DFT results

When Ge2TeSe (R3m) (at 600 K) is calculated with r²SCAN+rVV10, the 50% quantile of the κ_L-weighted phonon frequency distribution is 46 1/cm and the 90% quantile of the κ_L-weighted phonon frequency distribution is 86 1/cm. When mobile electrons in monoclinic GeTa₂O₆ (Cc) is calculated with HSE06 with spin–orbit coupling, the thermoelectric power (TEP) at 600 K with doping of 1e+18 per cubic centimetre is -758 μV/K, the thermoelectric power (TEP) at 600 K with doping of 1e+19 per cubic centimetre is -559 μV/K, the thermoelectric power (TEP) at 600 K with doping of 1e+20 per cubic centimetre is -361 μV/K and the thermoelectric power (TEP) at 600 K with doping of 1e+21 per cubic centimetre is -163 μV/K. We ran r²SCAN on C15 TaCo₂ (evaluated at temperature T = 300 K) and found that its median heat-carrier MFP is 16 nm, its median group speed of heat-conducting phonon modes is 2.2 km s⁻¹ and its median τ of heat-carrying phonons is 9.1 ps. We ran r²SCAN with spin–orbit coupling on mobile holes (h⁺) in monoclinic BaSb₂ (P2₁/m) (remark: The undoped crystal's own electrons and holes change the coefficient by 10 μV/K or more up to 10²⁰ per cm³ at 300 K, up to 10²⁰ at 600 K and up to 10²⁰ at 900 K, and the second set's often at heavier doping and lower temperature too. Those values, of which some even have their sign reversed, hang on the overlap, and on giving electrons and holes the same relaxation time. r2SCAN can close a real gap) and found that its thermoelectric power (TEP) at 300 K with doping of 1e+18 per cubic centimetre is -31 μV/K, its thermoelectric power (TEP) at 300 K with doping of 1e+19 per cubic centimetre is -27 μV/K, its thermoelectric power (TEP) at 300 K with doping of 1e+20 per cubic centimetre is 22 μV/K and its thermoelectric power (TEP) at 300 K with doping of 1e+21 per cubic centimetre is 16 μV/K. We ran r²SCAN on orthorhombic Sc₃ZrN₄ (Cmmm) and found that its ħω_p is 5.1 eV, its Fermi velocity v_F (rms) is 0.87 ×10⁶ m/s, its N(E_F) for both spins is 0.15 per eV per atom, its λ_ep is 0.28, its transport e-ph coupling strength (λ_tr) is 0.35 and its phonon energy at 50% of the integrated transport EPC strength λ_tr is 57 meV. When monoclinic Mn₂CrO₄ (C2/c) (evaluated at temperature T = 600 K) is calculated with r²SCAN+U, the cubic anharmonic force as a percentage of the harmonic force at classical thermal displacements is 23, the percentage contribution of four-phonon processes to the scattering of heat-carrying phonons is 7 and the Wigner coherence term as a percentage of total κ_L is 7. When mobile electrons in tetragonal Ca₄Sb₂S (I4̄2d) is calculated with HSE06 with spin–orbit coupling, the thermoelectric power (TEP) at 900 K with doping of 1e+18 per cubic centimetre is -744 μV/K, the thermoelectric power (TEP) at 900 K with doping of 1e+19 per cubic centimetre is -547 μV/K, the thermoelectric power (TEP) at 900 K with doping of 1e+20 per cubic centimetre is -353 μV/K and the thermoelectric power (TEP) at 900 K with doping of 1e+21 per cubic centimetre is -179 μV/K. When langasite-type Sr₃Fe₃TaSi₂O₁₄ (evaluated at temperature T = 300 K) is calculated with r²SCAN+U, the cubic anharmonic force as a percentage of the harmonic force at classical thermal displacements is 16, the percentage contribution of four-phonon processes to the scattering of heat-carrying phonons is 17 and the Wigner coherence term as a percentage of total κ_L is 43. We ran r²SCAN on tetragonal CaBe₂Ge₂ (P4/nmm) and found that its ω_p (E ∥ a) is 6.5 eV and its plasma frequency ω_p along c is 1.9 eV. We ran r²SCAN on monoclinic LaDy₃S₆ (P2₁/m) and found that its square root of the per-axis mean-square displacement (MSD) of La at 298 K is 0.083 Å, its square root of the per-axis mean-square displacement (MSD) of Dy at 298 K is 0.085 Å and its square root of the per-axis mean-square displacement (MSD) of S at 298 K is 0.088 Å. We ran r²SCAN with spin–orbit coupling on mobile electrons in orthorhombic MgZn₂S₃ (Imm2) and found that its thermoelectric power (TEP) at 900 K with doping of 1e+18 per cubic centimetre is -450 μV/K, its thermoelectric power (TEP) at 900 K with doping of 1e+19 per cubic centimetre is -256 μV/K and its thermoelectric power (TEP) at 900 K with doping of 1e+20 per cubic centimetre is -99 μV/K. When Pr3Au3Sb4 (I-43d) is calculated with r²SCAN+rVV10, the praseodymium phonon band centre is 106 1/cm, the gold phonon band centre is 85 1/cm and the antimony phonon band centre is 118 1/cm.